Computed values

| formula | system | theory | remark | result |
|---|---|---|---|---|
| sublimation 1/2 Al2(C6H9F3NO)2(Me)4(s) → AlC8F3H15NO(g) (C6H9F3NO has SMILES CC(C)(C)N=C([O-])C(F)(F)F) | molecular crystal, space group P21/c, 2 formula units per primitive cell, an ordered model of a disordered crystal | PBE0-D4//rev-vdW-DF2 | the same calculation in rev-vdW-DF2 missed its lab check on differences between like compounds | ΔE_sub (static, no vibrations) 84.5 kJ mol⁻¹; enthalpy of sublimation at 298 K, estimated as the static sublimation energy minus 2RT 79.5 kJ mol⁻¹ |
| solid Ru(C16H36Si4)(CO)3 (C16H36Si4 has SMILES C[Si](C)(C)C1=C([Si](C)(C)C)C([Si](C)(C)C)=C1[Si](C)(C)C) | molecular crystal, space group P21/c, 4 formula units per primitive cell | PBE0-D4//rev-vdW-DF2 | the same calculation in rev-vdW-DF2 missed its lab check on differences between like compounds | ΔE_sub (static, no vibrations) 110.5 kJ mol⁻¹; enthalpy of sublimation at 298 K, estimated as the static sublimation energy minus 2RT 105.5 kJ mol⁻¹; D4 dispersion correction to the static sublimation energy 134.7 kJ mol⁻¹ |
| solid Ni(C6H14NO)2 (C6H14NO has SMILES CN(C)C(C)(C)C[O-]) | molecular crystal, space group Pbca, 4 formula units per primitive cell | rev-vdW-DF2 | this method missed its lab check on differences between like compounds; this functional's sublimation energies depend on the pseudopotentials | ΔE_sub (static, no vibrations) 128.2 kJ mol⁻¹; sublimation enthalpy ΔH_sub at 298 K 123.4 kJ mol⁻¹; negative of the intermolecular contribution to the lattice energy (−U_inter) 133.7 kJ mol⁻¹; ΔE_relax (isolated molecule, crystal geometry → optimized geometry) -5.5 kJ mol⁻¹ |
| solid In(Me)3 | molecular crystal, space group R3 | r2SCAN+rVV10//rev-vdW-DF2 | the same calculation in rev-vdW-DF2 missed its lab check on differences between like compounds | ΔE_sub (static, no vibrations) 78.6 kJ mol⁻¹; sublimation enthalpy ΔH_sub at 298 K 70.7 kJ mol⁻¹ |
| sublimation Hf2(NMe2)8(s) → Hf2(NMe2)8(g) | molecular crystal, space group C2/c, 2 formula units per primitive cell | r2SCAN-D4//rev-vdW-DF2 | the same calculation in rev-vdW-DF2 missed its lab check on differences between like compounds | ΔE_sub (static, no vibrations) 128.6 kJ mol⁻¹; sublimation enthalpy ΔH_sub at 298 K 125.8 kJ mol⁻¹; D4 dispersion correction to the static sublimation energy 87.4 kJ mol⁻¹ |
| solid C10H32Si6 (SMILES C[SiH]1[Si](C)(C)[Si](C)(C)[SiH](C)[Si](C)(C)[Si]1(C)C) | molecular crystal, space group P21/c, 2 formula units per primitive cell | r2SCAN+rVV10//rev-vdW-DF2 | the same calculation in rev-vdW-DF2 missed its lab check on differences between like compounds | ΔE_sub (static, no vibrations) 105.8 kJ mol⁻¹; sublimation enthalpy ΔH_sub at 298 K 101.6 kJ mol⁻¹ |
| solid Ni(C12H28NP2STe)2 (C12H28NP2STe has SMILES CC(C)P(=S)(N=P([Te-])(C(C)C)C(C)C)C(C)C) | molecular crystal, space group P-1, 1 formula unit per primitive cell | rev-vdW-DF2 | this method missed its lab check on differences between like compounds; this functional's sublimation energies depend on the pseudopotentials | ΔE_sub (static, no vibrations) 228.6 kJ mol⁻¹; sublimation enthalpy ΔH_sub at 298 K 225.8 kJ mol⁻¹; negative of the intermolecular contribution to the lattice energy (−U_inter) 241.1 kJ mol⁻¹; ΔE_relax (isolated molecule, crystal geometry → optimized geometry) -12.5 kJ mol⁻¹ |
| Ru(C5H5)(CO)2I(s) | molecular crystal, space group P21/c, 4 formula units per primitive cell, an ordered model of a disordered crystal | rev-vdW-DF2 | this method missed its lab check on differences between like compounds; this functional's sublimation energies depend on the pseudopotentials | ΔE_sub (static, no vibrations) 101.6 kJ mol⁻¹; sublimation enthalpy ΔH_sub at 298 K 96.5 kJ mol⁻¹; negative of the intermolecular contribution to the lattice energy (−U_inter) 103.1 kJ mol⁻¹; ΔE_relax (isolated molecule, crystal geometry → optimized geometry) -1.4 kJ mol⁻¹ |
| solid Hf(C13H21)(C7H7) (C13H21 has SMILES CC(C)(C)c1cc[c-](C(C)(C)C)c1, C7H7 has SMILES C1=CC=C[CH-]C=C1) | molecular crystal, space group P21/c, 4 formula units per primitive cell, hypothetical packing copied from the Zr analogue | r2SCAN-D4//rev-vdW-DF2 | the same calculation in rev-vdW-DF2 missed its lab check on differences between like compounds | ΔE_sub (static, no vibrations) 107.0 kJ mol⁻¹; enthalpy of sublimation at 298 K, estimated as the static sublimation energy minus 2RT 102.0 kJ mol⁻¹; D4 dispersion correction to the static sublimation energy 72.8 kJ mol⁻¹ |
| solid Li2(diglyme)(hfac)2(H2O) | molecular crystal, space group P-1, 2 formula units per primitive cell, an ordered model of a disordered crystal | r2SCAN-D4//rev-vdW-DF2 | the same calculation in rev-vdW-DF2 missed its lab check on differences between like compounds | ΔE_sub (static, no vibrations) 170.5 kJ mol⁻¹; enthalpy of sublimation at 298 K, estimated as the static sublimation energy minus 2RT 165.5 kJ mol⁻¹; D4 dispersion correction to the static sublimation energy 74.4 kJ mol⁻¹ |
| solid Co(C8H17N4)2 (C8H17N4 has SMILES CN(C)N=CC=N[N-]C(C)(C)C) | molecular crystal, space group P-1, 2 formula units per primitive cell | r2SCAN+rVV10//rev-vdW-DF2 | the same calculation in rev-vdW-DF2 missed its lab check on differences between like compounds | ΔE_sub (static, no vibrations) 144.7 kJ mol⁻¹; enthalpy of sublimation at 298 K, estimated as the static sublimation energy minus 2RT 139.8 kJ mol⁻¹ |
| solid Rh(C8H12)(C9H7) (C8H12 has SMILES CC1=C(C)C(C)=C1C, C9H7 has SMILES c1cc[c-]2cccc2c1) | molecular crystal, space group P21, 2 formula units per primitive cell, hypothetical packing copied from the Co analogue | rev-vdW-DF2 | this method missed its lab check on differences between like compounds; this functional's sublimation energies depend on the pseudopotentials | ΔE_sub (static, no vibrations) 101.2 kJ mol⁻¹; sublimation enthalpy ΔH_sub at 298 K 95.8 kJ mol⁻¹; negative of the intermolecular contribution to the lattice energy (−U_inter) 106.6 kJ mol⁻¹; ΔE_relax (isolated molecule, crystal geometry → optimized geometry) -5.4 kJ mol⁻¹ |
| solid Ru(C7H4BrO2)(acac)2 (C7H4BrO2 has SMILES O=c1ccc(Br)ccc1[O-]) | molecular crystal, space group P21, 2 formula units per primitive cell | rev-vdW-DF2 | this method missed its lab check on differences between like compounds; this functional's sublimation energies depend on the pseudopotentials | ΔE_sub (static, no vibrations) 164.7 kJ mol⁻¹; enthalpy of sublimation at 298 K, estimated as the static sublimation energy minus 2RT 159.7 kJ mol⁻¹; negative of the intermolecular contribution to the lattice energy (−U_inter) 171.9 kJ mol⁻¹; ΔE_relax (isolated molecule, crystal geometry → optimized geometry) -7.2 kJ mol⁻¹ |
| sublimation 1/2 Nb2(C6H7P)4Cl8(s) → NbC12Cl4H14P2(g) (C6H7P has SMILES Pc1ccccc1) | molecular crystal, space group Pbca, 4 formula units per primitive cell | rev-vdW-DF2 | this method missed its lab check on differences between like compounds; this functional's sublimation energies depend on the pseudopotentials | ΔE_sub (static, no vibrations) 207.4 kJ mol⁻¹; enthalpy of sublimation at 298 K, estimated as the static sublimation energy minus 2RT 202.4 kJ mol⁻¹ |
| solid Nb(acac)(OEt)4 | molecular crystal, space group P21/c, 4 formula units per primitive cell, hypothetical packing copied from the Ta analogue | rev-vdW-DF2 | this method missed its lab check on differences between like compounds; this functional's sublimation energies depend on the pseudopotentials | ΔE_sub (static, no vibrations) 131.0 kJ mol⁻¹; enthalpy of sublimation at 298 K, estimated as the static sublimation energy minus 2RT 126.0 kJ mol⁻¹; negative of the intermolecular contribution to the lattice energy (−U_inter) 138.4 kJ mol⁻¹; ΔE_relax (isolated molecule, crystal geometry → optimized geometry) -7.4 kJ mol⁻¹ |
| sublimation 1/4 Zn4(C2H7N2)4(Et)4(s) → ZnC4H12N2(g) (C2H7N2 has SMILES CN(C)[NH-]) | molecular crystal, space group P21/c, 4 formula units per primitive cell | rev-vdW-DF2 | this method missed its lab check on differences between like compounds; this functional's sublimation energies depend on the pseudopotentials | ΔE_sub (static, no vibrations) 154.8 kJ mol⁻¹; enthalpy of sublimation at 298 K, estimated as the static sublimation energy minus 2RT 149.9 kJ mol⁻¹ |
| solid Co(C15H26P)(CO) (C15H26P has SMILES CCP(CC)CC[c-]1c(C)c(C)c(C)c1C) | molecular crystal, space group P212121, 4 formula units per primitive cell | PBE0-D4//rev-vdW-DF2 | the same calculation in rev-vdW-DF2 missed its lab check on differences between like compounds | ΔE_sub (static, no vibrations) 100.6 kJ mol⁻¹; enthalpy of sublimation at 298 K, estimated as the static sublimation energy minus 2RT 95.6 kJ mol⁻¹; D4 dispersion correction to the static sublimation energy 111.9 kJ mol⁻¹ |
| sublimation Ti2(C6H12O2)2(dmae)4(s) → Ti2(C6H12O2)2(dmae)4(g) (C6H12O2 has SMILES CC(C)([O-])C(C)(C)[O-]) | molecular crystal, space group P-1, 1 formula unit per primitive cell | rev-vdW-DF2 | this method missed its lab check on differences between like compounds; this functional's sublimation energies depend on the pseudopotentials | ΔE_sub (static, no vibrations) 178.7 kJ mol⁻¹; enthalpy of sublimation at 298 K, estimated as the static sublimation energy minus 2RT 173.7 kJ mol⁻¹; negative of the intermolecular contribution to the lattice energy (−U_inter) 182.9 kJ mol⁻¹; ΔE_relax (isolated molecule, crystal geometry → optimized geometry) -4.2 kJ mol⁻¹ |
| sublimation 1/2 Ir2(cod)2(OEt)2(s) → IrC10H17O(g) | molecular crystal, space group P2/c, 2 formula units per primitive cell | r2SCAN-D4//rev-vdW-DF2 | the same calculation in rev-vdW-DF2 missed its lab check on differences between like compounds | ΔE_sub (static, no vibrations) 214.2 kJ mol⁻¹; enthalpy of sublimation at 298 K, estimated as the static sublimation energy minus 2RT 209.3 kJ mol⁻¹ |
| solid BiCl3 | molecular crystal, space group Pnma | r2SCAN-D4//rev-vdW-DF2 | the same calculation in rev-vdW-DF2 missed its lab check on differences between like compounds; the crystal's bond lengths may be wrong, to judge by measurements; the molecule's bonding changes as it leaves the crystal | ΔE_sub (static, no vibrations) 117.7 kJ mol⁻¹; sublimation enthalpy ΔH_sub at 298 K 113.0 kJ mol⁻¹; D4 dispersion correction to the static sublimation energy 36.5 kJ mol⁻¹ |
| solid Al(C14H22N5)(Me)2 (C14H22N5 has SMILES Cc1cc(C)n(CC[N-]CCn2nc(C)cc2C)n1) | molecular crystal, space group P21/c, 4 formula units per primitive cell | PBE0-D4//rev-vdW-DF2 | the same calculation in rev-vdW-DF2 missed its lab check on differences between like compounds | ΔE_sub (static, no vibrations) 128.7 kJ mol⁻¹; enthalpy of sublimation at 298 K, estimated as the static sublimation energy minus 2RT 123.7 kJ mol⁻¹; D4 dispersion correction to the static sublimation energy 121.9 kJ mol⁻¹ |
| Mg(C7H17N)(C5H5)2 in the solid state (where C7H17N has the SMILES string CC(C)C(N)C(C)C) | molecular crystal, space group C2/c, 4 formula units per primitive cell | r2SCAN+rVV10//rev-vdW-DF2 | the same calculation in rev-vdW-DF2 missed its lab check on differences between like compounds | ΔE_sub (static, no vibrations) 134.9 kJ mol⁻¹; enthalpy of sublimation at 298 K, estimated as the static sublimation energy minus 2RT 129.9 kJ mol⁻¹ |
| solid Yb(bipy)(S2CNEt2)3 | molecular crystal, space group P21/c, 4 formula units per primitive cell | rev-vdW-DF2 | this method missed its lab check on differences between like compounds; this functional's sublimation energies depend on the pseudopotentials | ΔE_sub (static, no vibrations) 264.4 kJ mol⁻¹; enthalpy of sublimation at 298 K, estimated as the static sublimation energy minus 2RT 259.4 kJ mol⁻¹; negative of the intermolecular contribution to the lattice energy (−U_inter) 286.5 kJ mol⁻¹; ΔE_relax (isolated molecule, crystal geometry → optimized geometry) -22.1 kJ mol⁻¹ |
| solid Sc(C8H16B)(C5HMe4)2 (C8H16B has SMILES [BH2-]1C2CCCC1CCC2, C5HMe4 has SMILES Cc1c(C)c(C)[cH-]c1C) | molecular crystal, space group P-1, 4 formula units per primitive cell, an ordered model of a disordered crystal | r2SCAN-D4//rev-vdW-DF2 | the same calculation in rev-vdW-DF2 missed its lab check on differences between like compounds | ΔE_sub (static, no vibrations) 126.9 kJ mol⁻¹; enthalpy of sublimation at 298 K, estimated as the static sublimation energy minus 2RT 121.9 kJ mol⁻¹; D4 dispersion correction to the static sublimation energy 91.0 kJ mol⁻¹ |